Calculated properties

formula  symmetry  expt.  functional  result
AlNbC2  #186  -  PBEsol  isotropic shear modulus μ (Hill approximation) 59.32 GPa; VRH-averaged elastic modulus E 158.2 GPa; elastic constant C11 291.0 GPa; elastic constant C12 168.8 GPa; elastic constant C13 118.9 GPa
Cr3Co3Ge2  #187  -  MACE-MPA-0 (machine-learned potential)  isotropic shear modulus μ (Hill approximation) 60.23 GPa; VRH-averaged elastic modulus E 161.7 GPa; elastic constant C11 258.6 GPa; elastic constant C12 148.1 GPa; elastic constant C13 97.42 GPa; elastic constant C33 337.9 GPa
Cu2SnBi  #187  -  PET-OMat-S (machine-learned potential)  isotropic shear modulus μ (Hill approximation) 27.67 GPa; VRH-averaged elastic modulus E 73.68 GPa; elastic constant C11 104.9 GPa; elastic constant C12 63.05 GPa; elastic constant C13 52.07 GPa; elastic constant C33 110.9 GPa
LiSr3TaO6  #167  -  r²SCAN+D3(BJ)  isotropic shear modulus μ (Hill approximation) 54.59 GPa; VRH-averaged elastic modulus E 139.6 GPa; elastic constant C11 194.0 GPa; elastic constant C12 84.64 GPa; elastic constant C13 49.84 GPa
Ca4Al6O12S  #217  -  SevenNet-l3i5+D3(BJ) (machine-learned potential)  isotropic shear modulus μ (Hill approximation) 29.37 GPa; VRH-averaged elastic modulus E 79.64 GPa; elastic constant C11 121.4 GPa; elastic constant C12 77.40 GPa; elastic constant C44 35.66 GPa; νH 0.356
LuAl2GaO6  R3  -  PBEsol  isotropic shear modulus μ (Hill approximation) 92.65 GPa; VRH-averaged elastic modulus E 240.4 GPa; elastic constant C11 362.6 GPa; elastic constant C12 174.9 GPa; elastic constant C13 109.5 GPa; elastic constant C33 293.4 GPa
ordered Sn0.5Si0.5O2  #4  -  SevenNet-l3i5+D3(BJ) (machine-learned potential)  isotropic shear modulus μ (Hill approximation) 22.52 GPa; VRH-averaged elastic modulus E 53.17 GPa; νH 0.181; polycrystalline P-wave velocity 3.764 km/s; polycrystalline shear wave velocity 2.350 km/s; Debye temperature from elastic constants 317.5 K
wurtzite InAs  -  InAs (F-43m): shear modulus 28 GPa, Young's modulus 74 GPa  PET-OMat-S+D3(BJ) (machine-learned potential)  isotropic shear modulus μ (Hill approximation) 24.62 GPa; VRH-averaged elastic modulus E 63.91 GPa; elastic constant C11 87.19 GPa; elastic constant C12 40.80 GPa; elastic constant C13 28.16 GPa; elastic constant C33 105.5 GPa